DFT results

At the r2SCAN+rVV10//rev-vdW-DF2 level, the (310) surface of CuAl (C2/m) (outer planes as cut: Al/Cu/Al/Cu at depths of 0.0/0.3/0.7/0.9 Å, axes: 12.1 × 4.1 × 6.9 Å) (remark: not checked against measurements) shows an electron work function of 4.63 eV.

According to r2SCAN+rVV10, WF6 adsorbed on a full inhibitor layer of acetic acid (bound by AcOH + OH* → C2H3O2* + H2O; 3.4 per nm²) on amorphous SiO2 film surface with an areal OH density of 4.1/nm² (1.45 nm² cell) (remark: one patch of a glass that a learned potential made; the slab has a lower form) has a minimum interatomic distance between F of the adsorbed molecule and Si of the substrate surface of 3.24 Å, an elevation of the precursor's W above the highest non-hydrogen atom of the undisturbed layer of -0.2 Å and a sum of the Bader net atomic charges over the adsorbed molecule of -0.02 e.

At the r2SCAN+rVV10 level, an isolated C adatom on Ag(111) (remark: not checked against measurements) shows an adsorption energy relative to the free atom (negative = bound) of -3.055 eV.

According to PBE0-D3(BJ) on r2SCAN+rVV10 geometries, the reaction Si-O + H2O → Si-OH + H-O of one molecule with one Si-O bond in OSG (SiCOH) with one methyl group per Si atom (modeled as Si22C22O33H66) (at one 1.63 Å bond picked as typical, with the attacked Si bonded to 3 O and 1 C, and the leaving O to 2 Si at an angle of 130° to the bond) (remark: not checked against measurements; the glass is a bond-switching model) has an energy of the pre-reaction complex relative to the gas-phase molecule and the bare glass of -0.38 eV.

According to optB88-vdW//rev-vdW-DF2, H* + MoO2Cl2* → HCl* + MoO2Cl* on Si-terminated Mo3Si(110) (remark: this method puts whole depositions too far uphill) has an energy change of the surface reaction, each species adsorbed on its own of 0.72 eV.

According to r2SCAN+rVV10, the reaction [C4H9S]* + WF6 → F* + [C4H9S]WF5 at a full inhibitor layer of butanethiol (bound by BuSH → C4H9S* + ½ H2; 5.6 per nm²) on bare TiN(100) (1.78 nm² cell) (remark: not checked against measurements; other bonds change too; the reference layer relaxed to a lower form) has a reaction energy between isolated reactants and isolated products of 1.09 eV.

According to PBEsol + Landauer transport, the fcc Rh(111) / 1 atomic plane of bcc Ta(110) / fcc Rh(111) junction (listed from the bottom up, matched at 11:9:11 surface cells, strained by up to 0.4%, each crystal's close-packed rows turned from the last one's by 5° then 5°, the two leads twinned) (remark: the same calculation in r2SCAN missed its lab check on sharp joins of pure metals; an idealized interface) has an area-normalized resistance of 0.946 fΩ m², a 1 − T̄ (T̄ = mean electron transmission probability) of 67.5 % and a G/A (Landauer) of 0.7133 ×10¹⁵ S/m².

According to r2SCAN, interstitial H in amorphous InGaZnO4 (cooled at 3 K/ps) (168-atom sample no. 4) (remark: a learned potential made the glass; the activation energy is too high, to judge by measurements) has a long-range migration barrier from the lowest-energy site, charge state +1 of 1.23 eV.

According to PBEsol ΔSCF on r2SCAN+rVV10 geometries, a C atom (bonded to 3 H and Si; C-Si 1.88 Å; one of 2 alike) of intact adsorbed trimethyl(pyrrolidino)silane on am-Al2O3 with a surface OH concentration of 7.2 per nm² (coverage 0.90 per nm²) (remark: not checked against measurements; one small patch, and a learned potential made the glass; the surface is metastable, as it has a lower form; a bond of the surface opens) has a core-level C 1s binding-energy shift (relative to C bonded to 3 H and Si in gaseous SiMe3(NC4H8)) of 0.45 eV.

According to ωB97M-V//ωB97X-D3(BJ), the gas-phase dissociative ionization e⁻ + TiCp(OMe)2 → Ti(OMe)2 + Cp⁺ + 2 e⁻ (remark: not checked against measurements) has a thermodynamic threshold energy at 0 K of 12.34 eV.

According to r2SCAN+rVV10, Hf(NO3)4 adsorbed on a full inhibitor layer of aniline (bound by aniline → C6H6N* + ½ H2; 2.0 per nm²), less one molecule per cell, on bare W(110) (1.48 nm² cell) (remark: not checked against measurements; the adsorbed precursor is ionized, so this holds only at about one per cell) has an E_ads of the molecule (negative = bound) of -0.86 eV.

According to r2SCAN+rVV10//rev-vdW-DF2, the elementary step *TaBr → *Ta + *Br on the Al-terminated (110) surface of Al3Ta (remark: the same calculation in rev-vdW-DF2 missed its lab check) has an activation barrier relative to the adsorbed reactant of 1.14 eV.

According to PBEsol + Boltzmann transport with a constant mean free path, cubic perovskite CaNiH3 (r2SCAN structure) (remark: the same calculation in r2SCAN missed its lab check) has an initial slope dρ_H/dB of the ordinary Hall resistivity at 295 K (negative if electron-like) of 1.56 ×10⁻¹⁰ m³/C.

According to PBEsol, m-phase HfO2 (P21/c) with a titanium content of 18.8% of all cations (stress-free, one quasi-random Hf26Ti6O64 cell) (remark: not checked against measurements) has a shortest pseudocubic lattice parameter of 5.044 Å, a length of the middle pseudocubic axis of 5.124 Å and a largest pseudocubic lattice parameter of 5.241 Å.

According to r2SCAN, a complex of an oxygen vacancy and substitutional nitrogen on the oxygen site in α-quartz germanium dioxide (P3121, No. 152) (in the lowest form on its migration path) (remark: a rival form or path lies close; depends on the cell's size; not checked against measurements) has a minimum principal component of the elastic dipole tensor, charge state -1, Fermi level at the valence band maximum (positive for expansion) of -6.8 eV, an intermediate principal component of the defect elastic dipole in charge state -1, Fermi energy at the valence-band maximum, positive for a defect that expands the host of -2.9 eV and a maximum principal elastic dipole, charge -1, EF − E_VBM = 0 (positive for expansion) of 0.1 eV.

At the r2SCAN+SOC level, La7Ir3 (P63mc) (r2SCAN structure) shows a mean Fermi velocity vF of 1.98 ×10⁵ m/s.